DFT results

A C atom (in C6H19N2Si, which has no bond to the surface; bonded to 3 H and N; C-N 1.46 Å) of reacted SiMe2(NMe2)2 (turned into C6H19N2Si (with H from the slab, with no bond to the surface)) on (111) face of TiN with a full O adlayer, one-third H-capped, occupying the positions of the missing next N layer (adsorption density 1.08 nm⁻²) was studied in r²SCAN ΔSCF on r²SCAN+rVV10 geometries (remark: not checked against measurements; an idealized termination; other products may be lower), where its initial-state part of the C 1s shift (relative to C bonded to 3 H and N in gaseous SiMe2(NMe2)2, after adding the adsorbate-free surface's work function) equals 1.15 eV.